First-principles data

harmonic transition-state theory on RPBE//rev-vdW-DF2 run on HCOOH* dissociating to HCO* + OH* on Ir(111) carrying 1.2 preadsorbed (EtCp) per square nanometre, 1.61 nm² cell (remark: any barrier to entering the layer is left out) finished: log10 of the reaction probability per collision from the gas (300 °C, if the layer doesn't block it) = -11.3
HSE06 + one-dimensional multiphonon theory run on wurtzite GaN (P63mc), In on Ga's site next to interstitial N, net spin 1 μB at charge 0 and 0 μB at charge -1 (remark: the pair isn't bound at some charges; such values missed their lab check badly, and real capture can be far faster) finished: direct multiphonon capture cross-section at 300 K (electron capture at charge 0) = 9.5e-16 cm², direct multiphonon capture cross-section at 150 K (electron capture at charge 0) = 1.2e-15 cm², direct multiphonon capture cross-section at 450 K (electron capture at charge 0) = 8e-16 cm², direct multiphonon capture coefficient at 300 K (electron capture at charge 0) = 2.5e-08 cm³/s, activation energy of the capture cross-section near 300 K (electron capture at charge 0) = -0.01 eV
r²SCAN + harmonic transition-state theory run on Pt (Fm-3m, #225), interstitial phosphorus diffusion, under 1 bar of P2, as if the solution stayed dilute and no compound formed (remark: not checked against measurements; run without spin, though r2SCAN would give the crystal moments; the small cell strains the saddle, raising its energy) finished: log10 of the permeability in atoms/(m s) (800 °C) = 14.4
CCSD(T)//ωB97X-D3(BJ) run on the gas-phase protolysis ReCl5 + HI → ReCl4I + HCl (remark: the same calculation in ωB97M-V missed its lab check on transition metals' reaction enthalpies; strong spin-orbit coupling is left out) finished: reaction enthalpy at 298 K = -23.9 kJ/mol
r2SCAN run on In-Zn-O in the amorphous phase (In:Zn at. ratio 2:1), In atom (with a share of the trapped electrons; neighbours O at 2.08, 2.09 and 2.28 Å; nearest metal Zn at 2.60 Å; 2.93 Å from the defect) at interstitial H (charge -1; as a hydroxyl; nearest metals Zn at 2.4 Å, In at 2.8 Å, In at 2.9 Å, In at 3.0 Å and In at 3.1 Å) (remark: not checked against measurements; a learned potential made the glass; metals trap two of the electrons, and in HSE06 such forms are almost never as stable as charge +1; without the cell's charged background, about 0.2 eV higher per unit of positive charge; with the core hole its sign may differ) finished: initial-state In 1s binding-energy shift (relative to its element's mean in the defect-free film) = 0.35 eV, initial-state In 1s binding-energy shift (relative to the same atom without the defect) = 0.45 eV
harmonic transition-state theory on r²SCAN+rVV10//rev-vdW-DF2 run on the reaction Rh(cod)(Cp)* → Rh(cod)* + (Cp)* on Rh(111) precovered with 7.6 CO per nm², 1.57 nm² cell, cod: 1,5-cyclooctadiene (remark: the same calculation in rev-vdW-DF2 missed its lab check on clean surfaces' barriers; the path may rise further; any barrier to entering the layer is left out; only an estimate, as no saddle converged; the slab's lower magnetic state isn't used; may be too fast, as any rise to the separated fragments isn't counted) finished: log10 of the reaction probability per collision from the gas (300 °C, if the layer doesn't block it) = 0.0
one-shot HSE06 on r²SCAN+rVV10 orbitals and geometries run on slab model of the orthorhombic Pca21 Hf0.5Zr0.5O2 (001) surface (free-standing, 6 cation layers), polar axis c, Hf and Zr in alternate planes, 1×2 cell, with 2 × (OH⁻ added on the positive face and H⁺ added on the negative face), doped with 2 Ga for Hf and 1 O vacancy per 53 Å² cell, dopants in the outermost cation layer at the polarization's positive face (remark: the same calculation in r2SCAN+rVV10 missed its lab check; the doped film is only metastable with the dopants in the middle; includes a lasting rearrangement of the host with the dopants in the middle; includes a rearrangement of a face with the dopants in the middle) finished: segregation energy from the film's middle (negative if favorable) = -0.534 eV per Ga
HSE06 on r²SCAN geometries run on amorphous In-Ga-Zn oxide (In:Ga:Zn = 2:1:3), metal with a share of the trapped electrons at an O vacancy holding one H (charge -1; with two electrons trapped on metals) (remark: such values missed their lab check, which had only other elements; a learned potential made the glass; most sites may ionize in a larger cell; some sites aren't minima in HSE06; some sites include a lasting rearrangement of the glass; most sites are probably less stable than at charge +1) finished: size of the quadrupole coupling C_Q of ¹¹⁵In (mean over the 4 sites where it's bonded to 5 O) = 304 MHz